First-principles data

When a Zn atom (bonded to 4 O; 3.82 Å from the defect) at interstitial H (charge -1; as a hydroxyl; nearest metals Zn at 2.6 Å, Zn at 2.7 Å, In at 2.7 Å, In at 2.9 Å and Zn at 3.4 Å) in amorphous InGaZnO4 (a-InGaZnO4) is calculated with r2SCAN meta-GGA (remark: such values missed their lab check; a learned potential made the glass; it may ionize in a larger cell; metals trap two of the electrons, and in HSE06 such forms are almost never as stable as charge +1), the ⁶⁷Zn quadrupole coupling C_Q (eQV_zz/h) is 18.9 MHz and the quadrupole asymmetry parameter η is 0.71.